First-principles data

When FeCo2AlC [#123] (-2% (100) biaxial strain) is calculated with r2SCAN meta-GGA, the magnetic moment is 0.76 μB per atom.
When Ca2MnO3 [P-3m1] is calculated with TASK, the magnetic moment is 0.83 μB per atom.
We ran r2SCAN meta-GGA on CaCoPtO6 [#149] (with the lattice vectors of CaIrPtO6) and found that its magnetic moment is 0.33 μB per atom.
When YVCu2Te4 [#10] is calculated with DFT (PBEsol), the magnetic moment is 0.27 μB per atom.
When Fe2Al3 [#164] is calculated with OFR2, the magnetic moment is 0.00 μB per atom.
We ran M08-HX on Zn5NiO6 [C2/m] (+1.5% shear strain between [100] and [010]) and found that its magnetic moment is 0.17 μB per atom.
When rhombohedral GdOF is calculated with BEEF-vdW, the magnetic moment is 2.33 μB per atom.
When Y2CrN [#166] (+1.5% (0001) biaxial strain) is calculated with PBEsol+SOC, the magnetic moment is 0.92 μB per atom.
We ran WC on MnIr [Pmma] and found that its magnetic moment is 0.00 μB per atom.
When BaGd2O3 [#164] is calculated with LDA+U (remark: not the ground state), the magnetic moment is 2.36 μB per atom.
When cubic perovskite CaFeO3 is calculated with DFT (PBEsol), the magnetic moment is 0.67 μB per atom.
When InMnVBr6 [P312] is calculated with HSE06 hybrid DFT, the magnetic moment is 0.78 μB per atom.
When kesterite Cu2MnGeS4 is calculated with r2SCAN meta-GGA, the magnetic moment is 0.00 μB per atom.
We ran r2SCAN meta-GGA on ScMnAu4 [#123] and found that its magnetic moment is 0.67 μB per atom.
We ran r2SCAN meta-GGA on SrCuCl4 [#140] (remark: not the ground state) and found that its magnetic moment is 0.17 μB per atom.
When CoV2S6 [#12] (with the lattice vectors of MnV2S6) is calculated with r²SCAN+D3(BJ), the magnetic moment is 0.11 μB per atom.